With rev-vdW-DF2, we obtain for 2H graphite (carbon) (+2.4% (0001) biaxial strain, out-of-plane dimension fixed) an energy difference ΔE with respect to the unstrained lattice of 35.40 meV per atom and a direction-averaged in-plane stress σip (positive for tension) of 26.68 GPa. With SCAN, we obtain for cubic aluminium phosphide ((001) in-plane biaxial strain of -3%) an energy difference ΔE with respect to the unstrained lattice of 17.09 meV per atom and a direction-averaged in-plane stress σip (positive for tension) of -4.610 GPa. With PET-MAD-S 1.6 (machine-learned potential), we obtain for Ga2AlN3 (space group I-4m2, #119) ((001) in-plane biaxial strain of -1%) an energy difference ΔE with respect to the unstrained lattice of 1.966 meV per atom and a direction-averaged in-plane stress σip (positive for tension) of -2.885 GPa. Calculations on zinc blende Si0.5Ge0.5 (space group F-43m, #216) ((001) in-plane biaxial strain of +1%) with PET-OMat-S (machine-learned potential) yield an energy difference ΔE with respect to the unstrained lattice of 1.652 meV per atom and a direction-averaged in-plane stress σip (positive for tension) of 1.273 GPa. With PET-OMAD-S (machine-learned potential), we obtain for rock salt lead(II) sulfide ((001) in-plane biaxial strain of +3%) an energy difference ΔE with respect to the unstrained lattice of 18.92 meV per atom and a direction-averaged in-plane stress σip (positive for tension) of 3.620 GPa. With GGA-PBEsol, we obtain for cubic barium fluoride (space group Fm-3m, #225) ((111) in-plane biaxial strain of -2%) an energy difference ΔE with respect to the unstrained lattice of 5.374 meV per atom and a direction-averaged in-plane stress σip (positive for tension) of -2.098 GPa. Calculations on delafossite silver indium oxide ((0001) in-plane biaxial strain of -0.5%) with SCAN yield an energy difference ΔE with respect to the unstrained lattice of 0.898 meV per atom and a direction-averaged in-plane stress σip (positive for tension) of -1.177 GPa. Calculations on aurous sulfide (Au2S) (space group Pn-3m, #224) ((001) in-plane biaxial strain of -1%) with r²SCAN yield an energy difference ΔE with respect to the unstrained lattice of 0.291 meV per atom and a direction-averaged in-plane stress σip (positive for tension) of -0.181 GPa. With PET-MAD-S 1.6 (machine-learned potential), we obtain for δ′-niobium mononitride (space group P63/mmc, #194) ((0001) in-plane biaxial strain of -1%) an energy difference ΔE with respect to the unstrained lattice of 4.210 meV per atom and a direction-averaged in-plane stress σip (positive for tension) of -6.441 GPa. Calculations on cuprite copper(I) oxide (+1.5% strain along [001], no Poisson relaxation) with r²SCAN yield an energy difference ΔE with respect to the unstrained lattice of 1.118 meV per atom and a uniaxial stress σ (positive in tension) of 2.012 GPa. Calculations on B3N2P (space group I-4m2, #119) ((100) in-plane biaxial strain of +1%) with MACE-MPA-0+D3(BJ) (machine-learned potential) yield an energy difference ΔE with respect to the unstrained lattice of 2.312 meV per atom and a direction-averaged in-plane stress σip (positive for tension) of 4.924 GPa. Calculations on zinc blende silicon carbide ((110) in-plane biaxial strain of +2%) with SevenNet-l3i5 (machine-learned potential) yield an energy difference ΔE with respect to the unstrained lattice of 11.47 meV per atom and a direction-averaged in-plane stress σip (positive for tension) of 8.579 GPa. With PET-OMAD-S (machine-learned potential), we obtain for beryllium carbide (Be2C) (space group Fm-3m, #225) ((001) in-plane biaxial strain of +1.6%) an energy difference ΔE with respect to the unstrained lattice of 5.859 meV per atom and a direction-averaged in-plane stress σip (positive for tension) of 8.512 GPa. With MACE-MPA-0 (machine-learned potential), we obtain for SrGaSnH (space group P3m1) (-0.8% biaxial strain in the (0001) plane) an energy difference ΔE with respect to the unstrained lattice of 0.920 meV per atom and a direction-averaged in-plane stress σip (positive for tension) of -0.845 GPa. Calculations on InTe (space group Fm-3m) (-3% biaxial strain in the (111) plane, other dimensions held) with GGA-PBEsol (remark: doubtful) yield an energy difference ΔE with respect to the unstrained lattice of 18.59 meV per atom. With PET-OMAD-S (machine-learned potential), we obtain for ordered Mg0.5Zn0.5O (space group R-3m, #166) ((11-20) in-plane biaxial strain of -1.5%) an energy difference ΔE with respect to the unstrained lattice of 4.944 meV per atom and a direction-averaged in-plane stress σip (positive for tension) of -5.548 GPa. With GGA-PBE, we obtain for zinc blende ZnS (space group F-43m, #216) ((001) in-plane biaxial strain of -3%) an energy difference ΔE with respect to the unstrained lattice of 10.66 meV per atom and a direction-averaged in-plane stress σip (positive for tension) of -2.888 GPa. With Stillinger-Weber (force field), we obtain for cadmium telluride (CdTe) (+3% strain applied along the [001] axis) an energy difference ΔE with respect to the unstrained lattice of 3.100 meV per atom and a uniaxial stress σ (positive in tension) of 0.975 GPa. Calculations on CrB-type niobium monoboride (+0.5% strain applied along the [010] axis) with SevenNet-0 (machine-learned potential) yield an energy difference ΔE with respect to the unstrained lattice of 0.198 meV per atom and a uniaxial stress σ (positive in tension) of 1.132 GPa. Calculations on InB3N4 (space group P-43m, #215) ((001) in-plane biaxial strain of -0.75%) with MACE-MPA-0 (machine-learned potential) yield an energy difference ΔE with respect to the unstrained lattice of 1.119 meV per atom and a direction-averaged in-plane stress σip (positive for tension) of -2.919 GPa. With r²SCAN, we obtain for ordered Si0.5Ge0.25Sn0.25 (space group Fmm2, #42) (-0.5% strain applied along the [010] axis) an energy difference ΔE with respect to the unstrained lattice of 0.180 meV per atom and a uniaxial stress σ (positive in tension) of -0.410 GPa. With MS2, we obtain for MgZn2O3 (space group I4/mmm) (-1.5% uniaxial strain along [001]) an energy difference ΔE with respect to the unstrained lattice of 1.171 meV per atom and a uniaxial stress σ (positive in tension) of -2.905 GPa. Calculations on wurtzite BP (space group P63mc) (-3.6% biaxial strain in the (11-20) plane) with rSCAN yield an energy difference ΔE with respect to the unstrained lattice of 47.59 meV per atom and a direction-averaged in-plane stress σip (positive for tension) of -19.27 GPa. Calculations on B2PSb (space group R3m, #160) (+3% strain applied along the [0001] axis) with PBE+D3 yield an energy difference ΔE with respect to the unstrained lattice of 11.90 meV per atom and a uniaxial stress σ (positive in tension) of 8.486 GPa.